Simulation summary

crystal; system; method; remark; shortest Fe-Fe distance within the cluster [Å]; shortest distance to a surface Ru atom [Å]; net Bader charge on the cluster [e]; net Hirshfeld spin moment on the cluster [μB]; adhesion energy against the free cluster frozen in this shape (positive if bound) [eV]
adsorbed Fe cluster of size n = 2 on Ru(0001); most favorable lying-down configuration; r2SCAN+rVV10; its magnetic state differs between methods; 2.71; 2.41; 0.69; 6.8; 7.34